Calculated properties

According to r2SCAN meta-GGA, the (0 0 1) surface of ScNiRu in Imma (terminated by a half layer of Ni, with Sc beneath) has a surface energy of 2.14 J/m2.

At the r²SCAN+rVV10 level, the (1 0 -2) surface of RbBiSiS4 in P21/c (Bi-terminated, with 2 S beneath) shows a surface energy of 0.28 J/m2.

According to r2SCAN meta-GGA, the (1 0 -1) surface of Ba4Cu2O7 in P21/c (Ba-terminated, with O, O and CuO beneath) has a surface energy of 0.73 J/m2.

According to r2SCAN meta-GGA, the (1 1 0) surface of ZnAlON in Pmc21 (ZnAlON-terminated, with ZnAlON beneath) has a surface energy of 1.81 J/m2.

According to r²SCAN+rVV10, the (1 0 0) surface of Ca5Sb2As2 in Cmce (As-terminated, with 2 Ca beneath) has a surface energy of 0.86 J/m2.

At the r2SCAN meta-GGA level, the (11-20) surface of Sc4Zn2InGa in R-3m (Sc4Zn2InGa-terminated, with Sc4Zn2InGa beneath) shows a surface energy of 1.32 J/m2.

At the r2SCAN meta-GGA level, the (110) surface of Ca3Zr2O7 in Cmcm (ending in Ca over ZrO4) shows a surface energy of 1.67 J/m2.

At the r2SCAN meta-GGA level, the (0 0 1) surface of Y2Pd in Pnma (Y-terminated, with YPd beneath) shows a surface energy of 1.06 J/m2.

According to r2SCAN meta-GGA, the (1 0 2) surface of CaNb2O4 in Pbcm (terminated by 2 Nb, with Ca beneath) has a surface energy of 1.82 J/m2.

At the r²SCAN+rVV10 level, the (0 1 1) surface of sodium tetraiodoaluminate in Pnma (I-terminated, with I and I beneath) shows a surface energy of 0.11 J/m2.

According to r2SCAN meta-GGA, the (10-12) surface of CaZnSi in P63/mmc (ZnSi-terminated, with 2 Ca beneath) has a surface energy of 1.05 J/m2.

According to r²SCAN+rVV10, the (210) surface of SrGaAlTe4 in P4/nbm (ending in Te over Te, Te, SrGaAl and Te) has a surface energy of 0.50 J/m2.

At the r2SCAN meta-GGA level, the (1 0 0) surface of B2 PdBe (terminated by a half layer of Be, with Pd beneath) shows a surface energy of 1.86 J/m2.

According to r2SCAN meta-GGA, the (0 1 0) surface of CrSnO4 in P21/c (O-terminated, with O and CrSn beneath) has a surface energy of 1.24 J/m2.

According to r²SCAN+U, the (0 0 1) surface of Cs2Ni(NO3)4 in P-1 (CsO-terminated, with O beneath) has a surface energy of 0.14 J/m2.

According to r²SCAN+U, the (01-12) surface of MgMn(CO3)2 in R-3 (terminated by a half layer of O, with a half layer of C2O2, a half layer of O and MgMn beneath) has a surface energy of 0.81 J/m2.